First-principles data

Compound & Symmetry & Theory & Result \\
\hline
BaGeC & Immm, No. 71 & r²SCAN+rVV10 & density 5.05 g/cm³; energy above competing phases -11 meV/atom; cohesive energy 5.18 eV/atom; states at Fermi level 0.24 per eV per atom \\
Zr$_{9}$Ta$_{3}$Pd$_{32}$Al$_{14}$ & Cmm2, No. 35 & DFT-r2SCAN & shear modulus 65 GPa; Young's modulus 174 GPa \\